Simulation summary

[HSE] K2BaCdP2 [Pmc21]: calculated minimum vertical gap between the valence and conduction bands = 1.11 eV